First-principles data

We ran DFT-r2SCAN on ordered W1.5Mo1.5Al (R32, No. 155) and found that its interband ε_2 at 0.5 eV is 48, its interband ε_2 at 0.75 eV is 50, its interband ε_2 at 1 eV is 41, its interband ε_2 at 1.25 eV is 45, its interband ε_2 at 1.5 eV is 36 and its interband ε_2 at 2 eV is 31.
We ran r²SCAN+rVV10 on L-SbOF (Pnma) and found that its electron effective mass m* is 0.85 m_0.